Simulation summary

tetragonal YInGa2 (No. 123) | DFT (r2SCAN) | ħω_p 6.39 eV | rms Fermi velocity ⟨v_F²⟩^(1/2) 9.49 ×10⁵ m/s | resistivity–mean free path product (ρλ) 12.3 ×10⁻¹⁶ Ω m² | minimum plasma frequency 5.94 eV | Drude plasma energy (maximum over directions) 7.21 eV | ρ_0λ along the best axis 9.76 ×10⁻¹⁶ Ω m²
monoclinic Ba8IrIn2 (No. 12) | DFT (r2SCAN) | ħω_p 1.42 eV | rms Fermi velocity ⟨v_F²⟩^(1/2) 2.03 ×10⁵ m/s | resistivity–mean free path product (ρλ) 55.1 ×10⁻¹⁶ Ω m² | minimum plasma frequency 1.03 eV | Drude plasma energy (maximum over directions) 1.72 eV | ρ_0λ along the best axis 38.9 ×10⁻¹⁶ Ω m²
tetragonal PtCu3 (No. 139) | DFT (r2SCAN) | ħω_p 6.57 eV | rms Fermi velocity ⟨v_F²⟩^(1/2) 8.22 ×10⁵ m/s | resistivity–mean free path product (ρλ) 9.57 ×10⁻¹⁶ Ω m² | minimum plasma frequency 6.46 eV | Drude plasma energy (maximum over directions) 6.79 eV | ρ_0λ along the best axis 8.54 ×10⁻¹⁶ Ω m²
tetragonal CaFe2Si2 (No. 139) | DFT (r2SCAN) | ħω_p 2.09 eV | rms Fermi velocity ⟨v_F²⟩^(1/2) 2.71 ×10⁵ m/s | resistivity–mean free path product (ρλ) 32.2 ×10⁻¹⁶ Ω m² | minimum plasma frequency 1.74 eV | Drude plasma energy (maximum over directions) 2.24 eV | ρ_0λ along the best axis 28.2 ×10⁻¹⁶ Ω m²
hexagonal ErAgGe (No. 189) | DFT (r2SCAN) | ħω_p 1.36 eV | rms Fermi velocity ⟨v_F²⟩^(1/2) 3.91 ×10⁵ m/s | resistivity–mean free path product (ρλ) 113 ×10⁻¹⁶ Ω m² | minimum plasma frequency 0.91 eV | Drude plasma energy (maximum over directions) 1.98 eV | ρ_0λ along the best axis 57.6 ×10⁻¹⁶ Ω m²
hexagonal Ti3FeAl3Si2 (No. 189) | DFT (r2SCAN) | ħω_p 1.90 eV | rms Fermi velocity ⟨v_F²⟩^(1/2) 1.95 ×10⁵ m/s | resistivity–mean free path product (ρλ) 33.3 ×10⁻¹⁶ Ω m² | minimum plasma frequency 1.18 eV | Drude plasma energy (maximum over directions) 2.17 eV | ρ_0λ along the best axis 27.6 ×10⁻¹⁶ Ω m²
rhombohedral Sc7NCl12 (No. 148) | DFT (r2SCAN) | ħω_p 0.50 eV | rms Fermi velocity ⟨v_F²⟩^(1/2) 1.31 ×10⁵ m/s | resistivity–mean free path product (ρλ) 292 ×10⁻¹⁶ Ω m² | minimum plasma frequency 0.37 eV | Drude plasma energy (maximum over directions) 0.69 eV | ρ_0λ along the best axis 170 ×10⁻¹⁶ Ω m²
Ti2PdC (R3m) | DFT (r2SCAN) | ħω_p 3.55 eV | rms Fermi velocity ⟨v_F²⟩^(1/2) 2.72 ×10⁵ m/s | resistivity–mean free path product (ρλ) 11.8 ×10⁻¹⁶ Ω m² | minimum plasma frequency 2.78 eV | Drude plasma energy (maximum over directions) 3.88 eV | ρ_0λ along the best axis 10.2 ×10⁻¹⁶ Ω m²
hexagonal Y3RhAl3Sn2 (No. 189) | DFT (r2SCAN) | ħω_p 2.94 eV | rms Fermi velocity ⟨v_F²⟩^(1/2) 5.25 ×10⁵ m/s | resistivity–mean free path product (ρλ) 30.7 ×10⁻¹⁶ Ω m² | minimum plasma frequency 2.86 eV | Drude plasma energy (maximum over directions) 3.09 eV | ρ_0λ along the best axis 25.2 ×10⁻¹⁶ Ω m²
hexagonal Ti2RhPtGa2 (No. 187) | DFT (r2SCAN) | ħω_p 4.01 eV | rms Fermi velocity ⟨v_F²⟩^(1/2) 3.83 ×10⁵ m/s | resistivity–mean free path product (ρλ) 13.4 ×10⁻¹⁶ Ω m² | minimum plasma frequency 3.54 eV | Drude plasma energy (maximum over directions) 4.80 eV | ρ_0λ along the best axis 9.23 ×10⁻¹⁶ Ω m²
tetragonal Ti2Rh (No. 139) | DFT (r2SCAN) | ħω_p 3.98 eV | rms Fermi velocity ⟨v_F²⟩^(1/2) 4.79 ×10⁵ m/s | resistivity–mean free path product (ρλ) 15.0 ×10⁻¹⁶ Ω m² | minimum plasma frequency 3.25 eV | Drude plasma energy (maximum over directions) 4.29 eV | ρ_0λ along the best axis 13.0 ×10⁻¹⁶ Ω m²
PdPt9Al2 (P4/mmm) | DFT (r2SCAN) | ħω_p 4.21 eV | rms Fermi velocity ⟨v_F²⟩^(1/2) 3.44 ×10⁵ m/s | resistivity–mean free path product (ρλ) 10.2 ×10⁻¹⁶ Ω m² | minimum plasma frequency 3.54 eV | Drude plasma energy (maximum over directions) 4.51 eV | ρ_0λ along the best axis 9.09 ×10⁻¹⁶ Ω m²
La3Zn2Ga (Cmmm) | DFT (r2SCAN) | ħω_p 3.51 eV | rms Fermi velocity ⟨v_F²⟩^(1/2) 3.29 ×10⁵ m/s | resistivity–mean free path product (ρλ) 16.0 ×10⁻¹⁶ Ω m² | minimum plasma frequency 3.09 eV | Drude plasma energy (maximum over directions) 3.75 eV | ρ_0λ along the best axis 13.6 ×10⁻¹⁶ Ω m²
FeNi3 (P-6m2) | DFT (r2SCAN) | ħω_p 6.64 eV | rms Fermi velocity ⟨v_F²⟩^(1/2) 5.03 ×10⁵ m/s | resistivity–mean free path product (ρλ) 6.99 ×10⁻¹⁶ Ω m² | minimum plasma frequency 5.75 eV | Drude plasma energy (maximum over directions) 7.04 eV | ρ_0λ along the best axis 5.66 ×10⁻¹⁶ Ω m²
orthorhombic TiRuAs (No. 46) | DFT (r2SCAN) | ħω_p 1.61 eV | rms Fermi velocity ⟨v_F²⟩^(1/2) 1.72 ×10⁵ m/s | resistivity–mean free path product (ρλ) 37.5 ×10⁻¹⁶ Ω m² | minimum plasma frequency 1.22 eV | Drude plasma energy (maximum over directions) 2.15 eV | ρ_0λ along the best axis 21.2 ×10⁻¹⁶ Ω m²
orthorhombic V6Cr5Ir (No. 71) | DFT (r2SCAN) | ħω_p 4.67 eV | rms Fermi velocity ⟨v_F²⟩^(1/2) 4.29 ×10⁵ m/s | resistivity–mean free path product (ρλ) 11.3 ×10⁻¹⁶ Ω m² | minimum plasma frequency 4.19 eV | Drude plasma energy (maximum over directions) 5.08 eV | ρ_0λ along the best axis 9.70 ×10⁻¹⁶ Ω m²